With r²SCAN+U, we obtain for Pu2TlCl6 in C2/m a Js of 0.41 T.